Calculations on RhLiCu4 in F-43m, no. 216 with PBEsol yield a lowest optical phonon at the zone centre (negative if imaginary) of 45.75 cm⁻¹, an electron-phonon coupling constant λ of 0.243 and an electrons' mean free path at 300 K of 9.063 nm.
Calculations on Al5Sb2As3 in Cm, no. 8 with r2SCAN yield a formation energy of -0.46 eV/atom.